DFT results

r2SCAN+U run on LiMoO2 (P-1) finished: ρ_calc = 6.06 g/cm³
r2SCAN run on Ba2AuP (R-3m) finished: ρ_calc = 5.67 g/cm³, formation energy ΔE_cp relative to the most competing phases = 51 meV/atom, cohesive energy = 3.77 eV per atom
r2SCAN run on cerium palladium germanide CePdGe2 (Cmcm, orthorhombic) finished: bulk modulus K = 94 GPa
r2SCAN+U run on magnesium cobalt iron oxide Mg2CoFeO4 (Imma, orthorhombic) finished: ΔH_f = -2.2 eV per atom
r2SCAN+rVV10 run on francium strontium bismuth arsenide Fr2Sr2BiAs (P21/m, monoclinic) finished: ΔH_f = -0.9 eV per atom
r2SCAN+U run on cesium cobalt oxide CsCoO2 (C2, monoclinic) finished: calculated band-gap energy = 1.5 eV
r2SCAN+rVV10 run on magnesium platinum germanide Mg2PtGe (P63/mmc, hexagonal) finished: ΔH_f = -0.4 eV per atom
r2SCANh run on sodium palladium hydride Na2PdH3 (Immm, orthorhombic) finished: ΔH_f = -0.3 eV per atom
HSE06 run on rubidium potassium silver oxide RbK2AgO2 (Pnnm, orthorhombic) finished: total magnetic moment per atom = 0.0 μB per atom
r2SCAN+U run on barium manganese tantalum oxide Ba2MnTaO6 (I4/mmm, tetragonal) finished: modulus of rigidity = 89 GPa, Young's modulus E = 222 GPa
r2SCAN run on GdPt2Ge2 (P4/nmm) finished: total magnetic moment per atom = 0.0 μB per atom
r2SCAN run on AgMn2BS4 (Pmn21, orthorhombic) finished: ρ_calc = 3.94 g/cm³, formation energy ΔE_cp relative to the most competing phases = 12 meV/atom, cohesive energy = 4.15 eV per atom
HSE06 run on TlPO4 (Cmcm, orthorhombic) finished: calculated minimum vertical gap between the valence and conduction bands = 3.07 eV, ρ_calc = 6.26 g/cm³, formation energy ΔE_cp relative to the most competing phases = -1 meV/atom
r2SCAN+U+rVV10 run on Mn2O2(SeO4) (C2, monoclinic) finished: ΔH_f = -1.4 eV per atom
r2SCAN run on Mg(ClO4)2 (C2/m, monoclinic) finished: ΔH_f = -0.5 eV per atom; vs experiment: Mg(ClO4)2 (P21/c): formation enthalpy = -134.49 kcal/mol (solution calorimetry)
HSE06 run on SrAs2O6 (P-31m, trigonal) finished: ΔH_f = -1.8 eV per atom